Calculated properties

1. Nb₆PtAl (Pm-3, no. 200), Si at the Al position (SiAl), 1 out of 4: GAM electronic density of states near the Fermi level (within about 0.4 eV) 1.175 states/eV per atom
2. Pd₄CuIn (C2/m, no. 12), neutral Cu-on-Pd antisite (CuPd) (next to 2 Cu, 3 In and 7 Pd), periodic cell with 36 atoms: HISS electronic density of states near the Fermi level (within about 0.4 eV) 0.241 states/eV per atom
3. Sr₃Ta₂TiO₉ (P-3m1, no. 164), neutral Ti-on-Sr antisite (TiSr) (site 2 of 2), periodic cell with 45 atoms: LDA electronic density of states near the Fermi level (within about 0.4 eV) 0.273 states/eV per atom
4. Ca₃Ag₂Zn₂P₄ (P-3m1, no. 164): PBEsol electronic density of states near the Fermi level (within about 0.4 eV) 0.103 states/eV per atom
5. Hf₄SiC₂ (P2₁/m, no. 11): r2SCAN-L electronic density of states near the Fermi level (within about 0.4 eV) 0.389 states/eV per atom
6. La2Cu2O5 (Pbam), Mo substituting for La, 1 in 8: HSE06 electronic density of states near the Fermi level (within about 0.4 eV) 0.163 states/eV per atom
7. Fe₃ZnSb₈ (P2/m, no. 10): PBEsol electronic density of states near the Fermi level (within about 0.4 eV) 0.532 states/eV per atom, spin polarization near the Fermi level -10.71 %, largest local magnetic moment (spin contribution) 0.857 Bohr magnetons
8. WMn₂Ga (Fm-3m, no. 225), neutral vacant Ga site (VGa), periodic cell with 32 atoms: r2SCAN electronic density of states near the Fermi level (within about 0.4 eV) 0.507 states/eV per atom, spin polarization near the Fermi level -0.14 %, total spin moment per cell 42.68 Bohr magnetons, largest local magnetic moment (spin contribution) 3.520 Bohr magnetons